DFT results

Task: estimate the r2SCAN+rVV10//rev-vdW-DF2 result for the reaction Ru(MeCp)2* + H* → Ru(MeCp)* + MeCpH* on Ru(0001) (MeCpH: 1-methylcyclopentadiene) (remark: the same calculation in rev-vdW-DF2 missed its lab check; the path may rise further; only an estimate, as no saddle converged).
Answer: Ea relative to separately adsorbed reactants 1.43 eV

Q: What does ωB97M-V//ωB97X-D3(BJ) give for GaH⁻ formation by gas-phase elimination of atomic O from Ga(O)H⁻ (remark: not checked against measurements)?
A: The dissociation energy at 0 K is 4.85 eV.

Q: What does PBE0-D3(BJ)/SMD//B3LYP-D4 give for the aqueous reaction Si(OH)3(N(CH3)2) + HF → CH3(NHCH3) + SiF(OH)3 (undissociated molecules at 1 mol/L in pure water, no explicit solvent) (remark: checked against only a few measurements; the continuum hydrates HF too weakly)?
A: The reaction Gibbs energy ΔrG at 25 °C is -93.7 kJ mol⁻¹.

Q: What does PBEsol on rescaled r2SCAN geometries give for the V_Ta–O complex in ditantalum nitride [P-31m, #162] (O coordinated by 5 Ta and 2 N, vacancy formation energy included, O from H2O releasing H2, removed Ta referenced to elemental Ta) (remark: not checked against measurements)?
A: The solution energy without ZPE correction is 2.07 eV and the impurity solution energy after r2SCAN zero-point correction is 1.86 eV.

Q: What does harmonic transition-state theory on RPBE//rev-vdW-DF2 give for cleavage of hydrogen from surface-bound CH3CH, with CH3C and H both staying adsorbed, on CoSi2(111) terminated by silicon?
A: The base-10 logarithm of the forward reaction rate constant in s⁻¹ at 200 °C is 0.6, the base-10 logarithm of the forward reaction rate constant in s⁻¹ at 300 °C is 2.9, the base-10 logarithm of the forward reaction rate constant in s⁻¹ at 400 °C is 4.5 and the log10 of the reverse reaction rate per site in s⁻¹ at unit coverages and 300 °C is 6.8.

Q: What does r2SCAN-D4//ωB97X-D3(BJ) give for the gas-phase ion-pair formation e⁻ + dmamp → (CH3)2NCH2C(CH3)2⁺ (rearranged) + O⁻ + e⁻ (parent molecule: 1-dimethylamino-2-methyl-2-propoxyl radical) (remark: not checked against measurements)?
A: The 0 K thermochemical limit for the reaction is 8.25 eV.

Task: estimate the ωB97M-V/SMD//B3LYP-D4 result for the aqueous cleavage of the Si-O bond of Si(C3H7)(OH)2-OSiH3 (a cluster model of a low-k film or a silane's monolayer) by acid hydrolysis with H3O⁺ (associative pathway, 3 additional explicit waters, etchant concentration 1 mol/L) (remark: this method missed its lab check; probably too high, as the hydronium must stay beside the bond).
Answer: G_rel of the reactant complex (RC) at 25 °C, with the infinitely separated reactants set to zero 31.8 kJ mol⁻¹, free energy of the adduct intermediate relative to the isolated reactants at 25 °C 89.3 kJ mol⁻¹, free energy of the second transition state (Si–O bond breaking and hydrogen transfer) with respect to the isolated reactants at 25 °C 89.4 kJ mol⁻¹ and Gibbs energy ΔG of the post-reactive complex relative to the reactants at infinite separation (25 °C) 50.9 kJ mol⁻¹

Task: estimate the RPBE//rev-vdW-DF2 result for atomic H adlayer on Si/Ti-terminated Ti5Si3(0001) (1.44 nm² surface supercell) (remark: not checked against measurements; its magnetic state may differ from rev-vdW-DF2's; the program warned about an electronic state).
Answer: average formation energy per adsorbate at a coverage of 0.7 nm⁻², relative to gas-phase H2 -1.17 eV and average formation energy per adsorbate at a coverage of 20.8 nm⁻², relative to gas-phase H2 -0.12 eV

Q: What does rev-vdW-DF2 give for a 5-atom Au cluster on bare β-Si3N4(0001) (lowest form found, unreacted with the surface) (remark: the same calculation in r2SCAN+rVV10 missed its lab check; the surface is metastable, as it has a lower form)?
A: The energy gain per atom on clustering of isolated adatoms (positive if clustering is favorable) is 0.60 eV, the detachment energy of one atom to an isolated adatom is 0.66 eV, the formation energy per atom with respect to bulk metal is 0.29 eV, the per-atom atomisation energy of the adsorbed cluster into gas-phase atoms, leaving the clean slab is 3.08 eV and the E_3 + E_2 − EN (adsorbed clusters, N the total number of atoms) is 0.22 eV.

Q: What does r2SCAN-D4//ωB97X-D3(BJ) give for the gas-phase ion-pair formation e⁻ + IrClBr3 → IrClBr2⁺ + Br⁻ + e⁻ (remark: not checked against measurements; a ground state's spin is unsure)?
A: The 0 K thermochemical limit for the reaction is 7.63 eV.

Task: estimate the HSE06 + transition-state theory with a kT/h prefactor result for oxygen atom at a regular site near the amorphous Al2O3/amorphous InGaZnO4 interface (2.4 Å into the amorphous InGaZnO4 from interface 1, total charge +1, reaction: O-H → H on another O, sought towards the channel's middle) (remark: one path at one site in one model; may include a change elsewhere in the stack; not checked against measurements).
Answer: log₁₀ of the forward reaction rate (s⁻¹) including zero-point energy at 125 °C 10.3 and log₁₀ of the forward reaction rate (s⁻¹) including zero-point energy at 400 °C 11.6

Q: What does RPBE on rescaled r2SCAN geometries give for a free-standing 0.44 nm diameter [111] nanowire of IrAl [Pm-3m] (6 atoms per repeat, as Al3Ir3)?
A: The maximum magnetic moment per atomic site is 0.38 μB, the minimum atomic magnetic moment m_min (negative when opposite to the largest moment) is 0.00 μB and the signed sum of atomic magnetic moments in the 6-atom cell is 1.14 μB.

Q: What does DFT (r2SCAN) give for Nb_Si in α-quartz silica (M_tot = 2 μ_B at q = -1, M_tot = 1 μ_B at q = -2) (remark: a lower electronic state was found; such values missed their lab check)?
A: The relaxation energy in charge state -1, from the equilibrium geometry of charge state -2 is 3.27 eV.

Task: estimate the DFT (r2SCAN) result for a Σ17 (530)/[001] symmetrical tilt boundary in FCC Cu (remark: not checked against measurements).
Answer: work of separation (W_sep) 2.93 J/m²

Q: What does r2SCAN+rVV10 give for a t-HfO2 (110) slab in vacuum (P42/nmc, 6 cation layers) (indices for (a, b, c) = (3.6, 3.6, 5.2) Å, 1 HF(ads) per 26 Å² on each side) (remark: not checked against measurements; it may have no barrier to the lower form; sensitive to the arrangement of H; only metastable; the k-mesh can miss a band edge)?
A: The VBM depth below the mean vacuum level of the two faces is 7.75 eV, the depth of the conduction band minimum below the vacuum level, averaged over both faces is 3.12 eV and the calculated energy gap (counting any surface states) is 4.63 eV.

Task: estimate the hybrid DFT (HSE06) result for the (Al_Ga–V_Ga) defect complex in wurtzite gallium nitride [P63mc, #186] (charge -1, spin 1, about C1 symmetry, nucleus: Ga with 4 N at 1.92 to 1.96 Å, 1.92 Å from the atom with the most spin, the highest in isotropic coupling's size of 3 such) (remark: the isotropic part lacks core polarization).
Answer: gallium-69 hyperfine parameter along the principal axis of weakest coupling -50.4 MHz, middle principal value of A(⁶⁹Ga) by magnitude -51.6 MHz and gallium-69 hyperfine parameter along the principal axis of strongest coupling -52.3 MHz